triclinic NbWMo2S8 (space group No. 1) by r²SCAN+D3(BJ) (remark: doubtful) → density of states within about 0.4 eV of the Fermi level 0.218 states/eV per atom
SrMg2N2 (space group P-3m1), (11-20) surface, 7.3 Å film by rSCAN → electron affinity 2.57 eV